Calculated properties

Co at the Σ19 (331)[1-10] symmetric tilt grain boundary in fcc Cu, one solute atom per 1.11 nm² by GGA-PBEsol (remark: the same calculation in r2SCAN missed its lab check) -> solute binding energy at the most stable site relative to a substitutional site in bulk Cu, negative if bound 0.04 eV